1. hexagonal close-packed ruthenium (10-10) with 7.6 × 10¹⁸ hydrogen atoms per m², deposited randomly and annealed, mean of 2 samples, cut with its top layer 0.78 Å above the next, 92 Å² surface cell: LAK + Boltzmann transport (remark: the same calculation in r2SCAN missed its lab check; the samples are probably one ordered structure) diffuseness 1 - p of electron scattering (share of drift momentum lost, 0 if specular) 0.622, added resistivity times thickness per surface of a thick film (averaged over current directions) 4.20 μΩ cm nm, added resistivity times thickness per surface of a thick film (current along [1-210]) 5.09 μΩ cm nm, added resistivity times thickness per surface of a thick film (current along [0001]) 3.31 μΩ cm nm
2. D513 Ni2Al3(11-20) roughened by 0.5 monolayer of its own atoms on random lattice sites, mean of 2 samples, 135 Å² surface cell: r²SCAN + Boltzmann transport (remark: this method missed its lab check on pure metals) diffuseness 1 - p of electron scattering (share of drift momentum lost, 0 if specular) 0.858, added resistivity times thickness per surface of a thick film (averaged over current directions) 26.09 μΩ cm nm, added resistivity times thickness per surface of a thick film (current along [0001]) 31.06 μΩ cm nm, added resistivity times thickness per surface of a thick film (current along [1-100]) 21.10 μΩ cm nm
3. 0.75 ML Ir/fcc Ir(100) with random lattice-site occupation, average of 2 samples, 118 Å² surface supercell: LAK + Boltzmann transport (remark: the same calculation in r2SCAN missed its lab check) diffuseness 1 - p of electron scattering (share of drift momentum lost, 0 if specular) 0.813, added resistivity times thickness per surface of a thick film 6.10 μΩ cm nm
4. bcc Mo(110) with an ordered adlayer of one H atom per primitive surface cell, primitive surface cell: r²SCAN + Boltzmann transport (remark: this method missed its lab check; the layer's order was imposed; the layer has no moiré or disorder to scatter from) diffuseness 1 - p of electron scattering (share of drift momentum lost, 0 if specular) 0.102, added resistivity times thickness per surface of a thick film (averaged over current directions) 1.07 μΩ cm nm, added resistivity times thickness per surface of a thick film (current along [001]) 1.07 μΩ cm nm, added resistivity times thickness per surface of a thick film (current along [1-10]) 1.07 μΩ cm nm
5. H/RuAl(110), CsCl-type substrate, H coverage of 8.0 atoms/nm² after random deposition and anneal, average of 2 samples, 101 Å² surface supercell: PBEsol + Boltzmann transport (remark: the same calculation in r2SCAN missed its lab check on pure metals) diffuseness 1 - p of electron scattering (share of drift momentum lost, 0 if specular) 0.558, added resistivity times thickness per surface of a thick film (averaged over current directions) 6.06 μΩ cm nm, added resistivity times thickness per surface of a thick film (current along [001]) 2.31 μΩ cm nm, added resistivity times thickness per surface of a thick film (current along [1-10]) 9.83 μΩ cm nm
6. clean Cu-terminated CuAl(20-1) surface (C2/m), cut with its top layer 0.84 Å above the next (Al) layer, primitive surface cell, cell with β = 125°: r²SCAN + Boltzmann transport (remark: this method missed its lab check on pure metals) diffuseness 1 - p of electron scattering (share of drift momentum lost, 0 if specular) 0.686, added resistivity times thickness per surface of a thick film (averaged over current directions) 16.36 μΩ cm nm, added resistivity times thickness per surface of a thick film (current along [010]) 8.43 μΩ cm nm, added resistivity times thickness per surface of a thick film (current along [102]) 24.20 μΩ cm nm, diffuseness 1 - p of electron scattering (share of drift momentum lost, 0 if specular) (before relaxation) 0.686, added resistivity times thickness per surface of a thick film (if it were fully diffuse) 23.84 μΩ cm nm
7. S adatom on CsCl-type NiAl(110), one per surface cell, surface unit cell of area 93 Å²: LAK + Boltzmann transport (remark: the same calculation in r2SCAN missed its lab check on pure metals) diffuseness 1 - p of electron scattering (share of drift momentum lost, 0 if specular) 0.539, added resistivity times thickness per surface of a thick film (averaged over current directions) 7.49 μΩ cm nm, added resistivity times thickness per surface of a thick film (current along [001]) 5.97 μΩ cm nm, added resistivity times thickness per surface of a thick film (current along [1-10]) 9.02 μΩ cm nm, diffuse-scattering cross-section per defect 29.0 Å², rise in resistivity times thickness over the clean surface's, scaled to one defect per nm² 4.04 μΩ cm nm
8. L12 Al3Lu(111) with one adsorbed C atom per cell, 120 Å² surface cell: r²SCAN + Boltzmann transport (remark: this method missed its lab check on pure metals) diffuseness 1 - p of electron scattering (share of drift momentum lost, 0 if specular) 0.581, added resistivity times thickness per surface of a thick film 12.75 μΩ cm nm, diffuse-scattering cross-section per defect -7.2 Å², rise in resistivity times thickness over the clean surface's, scaled to one defect per nm² -1.57 μΩ cm nm
9. fcc Cu(100) with an ordered adlayer of one O atom per two primitive surface cells, c(2×2) pattern, 13 Å² surface cell: LAK + Boltzmann transport (remark: the same calculation in r2SCAN missed its lab check; the layer's order was imposed) diffuseness 1 - p of electron scattering (share of drift momentum lost, 0 if specular) 0.097, added resistivity times thickness per surface of a thick film 1.11 μΩ cm nm
10. Ru adatom on bcc W(100), one per surface cell, surface unit cell of area 161 Å²: LAK + Boltzmann transport (remark: the same calculation in r2SCAN missed its lab check; the bare face reconstructs in this cell) diffuseness 1 - p of electron scattering (share of drift momentum lost, 0 if specular) 0.638, added resistivity times thickness per surface of a thick film 14.62 μΩ cm nm, diffuse-scattering cross-section per defect 44.4 Å², rise in resistivity times thickness over the clean surface's, scaled to one defect per nm² 10.18 μΩ cm nm
11. Al-terminated L12 Al3Zr(100) with a flat, clean surface, (1×1) surface cell: r²SCAN + Boltzmann transport (remark: this method missed its lab check on pure metals) diffuseness 1 - p of electron scattering (share of drift momentum lost, 0 if specular) 0.178, added resistivity times thickness per surface of a thick film 3.28 μΩ cm nm, diffuseness 1 - p of electron scattering (share of drift momentum lost, 0 if specular) (before relaxation) 0.184, added resistivity times thickness per surface of a thick film (if it were fully diffuse) 18.48 μΩ cm nm
12. D019 Al3Y(0001) under a thin melt-quenched TiN layer, 44 atoms/nm² layer, averaged over 2 samples, 137 Å² surface cell: LAK + Boltzmann transport (remark: the same calculation in r2SCAN missed its lab check on pure metals; a learned potential made the layer; so thin a layer can crystallize, which makes the result depend on the cell) diffuseness 1 - p of electron scattering (share of drift momentum lost, 0 if specular) 0.708, added resistivity times thickness per surface of a thick film 40.62 μΩ cm nm